Calculated properties

A C substitutional on S (CS) in 2H-molybdenum disulphide (2H, expt. lattice, q = -1, defect point group C_3v) was studied in DFT (r2SCAN), where its mean C–Mo distance (defect C to 3 Mo neighbours) equals 2.043 angstrom and its net spin magnetic moment equals 1 μB.